Computed values

Q: What does PBEsol give for cubic ordered Al0.75Ga0.25N in Pm-3m (+1.5% (001) biaxial strain)?
A: The ΔE vs. the undeformed cell is 5.039 meV per atom and the mean in-plane stress (negative in compression) is 6.202 GPa.

Task: estimate the PET-OMAD-S (machine-learned potential) result for NaLiTaNbO6 in R3 (-1.5% biaxial strain in the (11-20) plane).
Answer: ΔE vs. the undeformed cell 3.941 meV per atom and mean in-plane stress (negative in compression) -3.807 GPa

Task: estimate the SevenNet-l3i5 (machine-learned potential) result for Ag2PdSn in Pm (-2% biaxial strain in the (001) plane).
Answer: ΔE vs. the undeformed cell 4.502 meV per atom and mean in-plane stress (negative in compression) -1.932 GPa

Q: What does PBE+D3(BJ) give for orthorhombic ordered SnS1.5Se0.5 in Pmc21 (-1% uniaxial deformation along [010])?
A: The ΔE vs. the undeformed cell is 0.831 meV per atom and the σ (uniaxial, tension positive) is -1.097 GPa.

Q: What does PBE give for CsAgO in I4/mmm (+2% biaxial strain in the (001) plane, other dimensions held)?
A: The ΔE vs. the undeformed cell is 3.343 meV per atom and the mean in-plane stress (negative in compression) is 0.893 GPa.

Task: estimate the EAM (force field) result for AgAl in Pmmn (+2.4% biaxial strain in the (010) plane) (remark: doubtful: it relaxed to a cell whose proportions differ from the given one's by over 8%).
Answer: ΔE vs. the undeformed cell 5.044 meV per atom and mean in-plane stress (negative in compression) 1.821 GPa

Task: estimate the PBEsol result for a freestanding sheet of gallium(II) sulfide (uniaxial ε = +1.6% along the shortest lattice translation).
Answer: ΔE vs. the undeformed cell 1.472 meV per atom

Task: estimate the PET-MAD-S 1.6 (machine-learned potential) result for a freestanding sheet of SnPtSe4 (biaxial in-plane strain ε = +3%).
Answer: ΔE vs. the undeformed cell 19.54 meV per atom and mean normal membrane stress (tension positive) 2.373 N/m

Q: What does SevenNet-l3i5 (machine-learned potential) give for monoclinic GeZrO4 in P21/m (uniaxially strained by +2% along [010], zero transverse strain)?
A: The ΔE vs. the undeformed cell is 2.815 meV per atom and the σ (uniaxial, tension positive) is 3.647 GPa.

Q: What does MACE-MPA-0+D3(BJ) (machine-learned potential) give for cubic antiperovskite Ca3SnO (-0.75% (001) biaxial strain)?
A: The ΔE vs. the undeformed cell is 0.925 meV per atom and the mean in-plane stress (negative in compression) is -0.893 GPa.

Q: What does GFN1-xTB (tight binding) give for a freestanding sheet of MoSSe (biaxial in-plane strain ε = -1%)?
A: The ΔE vs. the undeformed cell is 2.019 meV per atom and the mean normal membrane stress (tension positive) is -1.044 N/m.

Q: What does r²SCAN+D3(BJ) give for 2H-aluminum nitride (+0.75% (0001) biaxial strain)?
A: The ΔE vs. the undeformed cell is 1.721 meV per atom and the mean in-plane stress (negative in compression) is 3.562 GPa.